triclinic Mo2 Nb3 Ni3 Ru3 W1 in No. 2 / LDA (remark: doubtful: it includes the strain energy of another functional's geometry) / enthalpy of mixing ΔH$_{mix}$ from the Pmmm end members NbMoRuNi and NbWRuNi -0.780 meV per atom